{"formula": "Zr2Co2BiSb", "sg": "P-4m2", "xc": "GGA-PBEsol", "energy of mixing from ZrCoBi and ZrCoSb in the F-43m structure [meV/atom]": 3.160}